DFT results

With HSE06, we obtain for H in an interstitial position adjacent to a vacancy on the Si sublattice in α-quartz SiO2 (net magnetization 2 μB (q = +1), 1 μB (q = 0)) a mass-weighted structural difference ΔQ = (Σ mi ΔR_i²)^½ between charge states +1 and 0 of 8.15 amu^½ Å and a largest atomic displacement between the +1 and 0 charge states of 1.16 Å.
Calculations on a Cd substitutional in cubic diamond (C) (net magnetization 3 μB (q = +1), 2 μB (q = 0)) with r²SCAN yield a mass-weighted structural difference ΔQ = (Σ mi ΔR_i²)^½ between charge states +1 and 0 of 0.61 amu^½ Å and a largest atomic displacement between the +1 and 0 charge states of 0.04 Å.
Calculations on Se at the O position in beta-Ga2O3 [#12] (O site, CN = 4 (Ga), d_avg = 2.01 Å, M = 1 μB (q = +5), 0 μB (q = +4)) with HISS (remark: it has rearranged away from the named sites; one charge is never the lowest (negative U); an unsure charge correction) yield a mass-weighted structural difference ΔQ = (Σ mi ΔR_i²)^½ between charge states +5 and +4 of 3.07 amu^½ Å and a largest atomic displacement between the +5 and +4 charge states of 0.20 Å.
With HSE06, we obtain for Cl in an interstitial position adjacent to an As substitutional in diamond cubic Si [#227] (spin-polarized, total moment 1 μB at charge state +1 and 0 μB at charge state 0, not the lowest-energy structure but a metastable one at charge state 0) (remark: one charge is never the lowest (negative U)) a mass-weighted structural difference ΔQ = (Σ mi ΔR_i²)^½ between charge states +1 and 0 of 7.40 amu^½ Å and a largest atomic displacement between the +1 and 0 charge states of 1.07 Å.
Calculations on a vacancy on the Al sublattice adjacent to S at the N position in w-AlN (net magnetization 1 μB (q = -1), 0 μB (q = -2)) with HSE06 yield a mass-weighted structural difference ΔQ = (Σ mi ΔR_i²)^½ between charge states -1 and -2 of 1.24 amu^½ Å and a largest atomic displacement between the -1 and -2 charge states of 0.12 Å.
Calculations on interstitial oxygen near the interfaces of a Hf0.5Zr0.5O2/SiO2 bilayer dielectric on Si(001) (0.1 Å into the Si from interface 4, lower (001) face of Si against SiO2, bonded to 2 Si at charge 0 and to 2 Si at charge -2) with HSE06 (remark: one site in one model; one charge is only metastable; the defect moves or rebonds away from this site; not converged with the cell's size; this method missed its lab check; includes rebonding) yield a mass-weighted atomic displacement on charge capture or emission, ΔQ (0/-1) of 10.4 amu^½ Å.
Calculations on a missing In atom near the interface of Al2O3 on In0.5Ga0.5As(001) terminated by cations (cation-terminated In0.5Ga0.5As(001)/Al2O3, lower face, interface 2, 0.3 Å inside the In0.5Ga0.5As, 2 As + 3 O site coordination) with HSE06 (remark: one site in one model; the defect moves or rebonds away from this site; includes a wider rearrangement of the stack; not converged with the cell's size; this method missed its lab check; includes rebonding) yield a mass-weighted atomic displacement on charge capture or emission, ΔQ (+1/-1) of 37.9 amu^½ Å.
With r²SCAN, we obtain for a vacancy on the O sublattice adjacent to La at the Al position in corundum (Al2O3) (net magnetization 1 μB (q = +1), 0 μB (q = 0)) a mass-weighted structural difference ΔQ = (Σ mi ΔR_i²)^½ between charge states +1 and 0 of 2.07 amu^½ Å and a largest atomic displacement between the +1 and 0 charge states of 0.18 Å.
With HSE06, we obtain for N at the O position in anatase TiO2 [#141] (spin-polarized, total moment 2 μB at charge state +3 and 1 μB at charge state +2, not the lowest-energy structure but a metastable one at charge state +2) (remark: one charge is never the lowest (negative U)) a mass-weighted structural difference ΔQ = (Σ mi ΔR_i²)^½ between charge states +3 and +2 of 2.45 amu^½ Å and a largest atomic displacement between the +3 and +2 charge states of 0.30 Å.
Calculations on Tc at the Si position in beta-Si3N4 (net magnetization 2 μB (q = +1), 1 μB (q = 0)) with HSE06 yield a mass-weighted structural difference ΔQ = (Σ mi ΔR_i²)^½ between charge states +1 and 0 of 1.15 amu^½ Å and a largest atomic displacement between the +1 and 0 charge states of 0.09 Å.
With r²SCAN, we obtain for Re at the Zn position in wurtzite ZnO [#186] (net magnetization 2 μB (q = +3), 3 μB (q = +2)) a mass-weighted structural difference ΔQ = (Σ mi ΔR_i²)^½ between charge states +3 and +2 of 4.24 amu^½ Å and a largest atomic displacement between the +3 and +2 charge states of 0.23 Å.
With HSE06, we obtain for a Ga vacancy near the interface of Al2SiO5 on GaN(0001) (6.1 Å into the GaN from interface 1, the Ga face, (0001), of GaN against Al2SiO5, at a site bonded to 4 N) (remark: one site in one model; the defect moves or rebonds away from this site; not converged with the cell's size; this method missed its lab check; includes rebonding) a mass-weighted atomic displacement on charge capture or emission, ΔQ (+3/0) of 12.4 amu^½ Å.
Calculations on the vacancy adjacent to a P substitutional in diamond-cubic Ge [#227] (net magnetization 1 μB (q = -2), 0 μB (q = -3)) with DD-r2SCAN (remark: less sure for a partly filled level) yield a mass-weighted structural difference ΔQ = (Σ mi ΔR_i²)^½ between charge states -2 and -3 of 1.55 amu^½ Å and a largest atomic displacement between the -2 and -3 charge states of 0.06 Å.
Calculations on Mn at the Si position in sinoite (Si2N2O) (net magnetization 2 μB (q = +1), 3 μB (q = 0)) with DD-r2SCAN yield a mass-weighted structural difference ΔQ = (Σ mi ΔR_i²)^½ between charge states +1 and 0 of 1.69 amu^½ Å and a largest atomic displacement between the +1 and 0 charge states of 0.26 Å.
With HISS, we obtain for Li at the Mg position in B1 MgO (net magnetization 1 μB (q = 0), 0 μB (q = -1)) a mass-weighted structural difference ΔQ = (Σ mi ΔR_i²)^½ between charge states 0 and -1 of 1.53 amu^½ Å and a largest atomic displacement between the 0 and -1 charge states of 0.22 Å.
Calculations on C on La's site in hexagonal La2O3 [P-3m1] (net spin 1 μB at charge -2 and 2 μB at charge -3, in a metastable form at charge -3) with DD-r2SCAN (remark: it has rearranged away from the named sites; one charge is never the lowest (negative U); the same atoms are lower as another defect) yield a mass-weighted structural difference ΔQ = (Σ mi ΔR_i²)^½ between charge states -2 and -3 of 4.79 amu^½ Å and a largest atomic displacement between the -2 and -3 charge states of 0.71 Å.